Simulation summary

RbK2Co2O4 (#22); PBE+U; maximum atom-resolved spin moment 2.840 Bohr magnetons